Computed values

crystal; symmetry; system; method; remark; log10 of the vacancies per host atom needed to trap half of the F (100 °C); log10 of the vacancies per host atom needed to trap half of the F (400 °C); log10 of the vacancies per host atom needed to trap half of the F (800 °C)
Ti2AlN; P63/mmc; F trapped at a vacancy of Al; RPBE on rescaled r2SCAN geometries; not checked against measurements; -26.5; -14.9; -9.5
V (vanadium); Im-3m, no. 229; F–vacancy complex; r2SCAN+rVV10 on rescaled r2SCAN geometries; "not checked against measurements; run without spin, though r2SCAN would give the crystal moments"; -18.2; -10.2; -6.6